atomic O adsorbed on bare bixbyite In2O3(111), adsorbate density 0.56 nm^-2 by r²SCAN+rVV10 (remark: a bond of the surface opens) -> shortest O-In bond length between adsorbate and surface 2.06 Å, nearest adsorbate O–surface O bond distance 1.48 Å